Simulation summary

At the r2SCAN level, V8Au (I4/mmm) (+2% biaxial strain in the (001) plane) shows a density of states within about 0.2 eV of the Fermi energy of 0.999 states/eV per atom, a strain-induced change in total energy of 9.219 meV/atom and an average in-plane normal stress (+ tensile, − compressive) of 5.418 GPa.

According to PBEsol, NiAs-type ScTe has a density of states within about 0.2 eV of the Fermi energy of 0.798 states/eV per atom.

At the LDA level, zinc-blende NiN shows a density of states within about 0.2 eV of the Fermi energy of 0.855 states/eV per atom and an average v$_F$ of 5.055 10⁵ m/s.

At the HSE06 level, L21 Ni$_2$CuSb shows a density of states within about 0.2 eV of the Fermi energy of 0.336 states/eV per atom and an average v$_F$ of 9.460 10⁵ m/s.